Simulation summary

With r²SCAN+rVV10, we obtain for a surface Si atom (bonded to F and 2 Si, and to Cl of the adsorbate; 1.5 Å below the adsorbate-free surface's top heavy atom; one of 2 alike) beside reacted Cl2 (split into 2 × Cl (on Si)) on F/Si(100)-(2×1) (1 ML, one F per dimer atom) (coverage 0.85 per nm²) (remark: other products may be lower) an internuclear distance of the silicon-fluorine bond of 1.61 Å, a Si-Si bond distance of 2.33 Å and a distance from surface Si to the bonded Cl atom of the adsorbate of 2.04 Å.